Simulation summary

| crystal | case | theory | remark | ⁷¹Ga QCC (C_Q) [MHz] |
|---|---|---|---|---|
| a-InGaZnO₄ (cooling rate 3 K/ps) | Ga atom (bonded to 4 O; 3.55 Å from the defect) at an O vacancy holding one H (charge -1; as H on metal; the missing O was bonded to 3 In; nearest metals In at 1.6 Å, In at 2.1 Å, In at 2.2 Å, Ga at 2.9 Å and Ga at 3.5 Å) | HSE06 on r2SCAN geometries | such values missed their lab check; a learned potential made the glass; metals trap two of the electrons, and in HSE06 such forms are almost never as stable as charge +1; the sign means little, as η is near 1 | 22.9 |